Crystal; Symmetry; Functional; Remark; Energy of mixing from Al2PAs and Ga2PAs in the C2/m structure [meV/atom]
Al5As4Ga3P4; P1; HISS+SOC; doubtful: it includes the strain energy of another functional's geometry; 20.82
Al3As4Ga5P4; P-1; DFT (LDA); doubtful: it includes the strain energy of another functional's geometry; 15.86